Computed values

interstitially incorporated Y in amorphous LaAlO3, total cell charge +2, mean over cells of the lowest-energy site by r2SCAN (remark: a learned potential made the glass; charge or spin leaves the guest in some cells) → Bader charge of Y 2.00 e, net spin moment 1 μB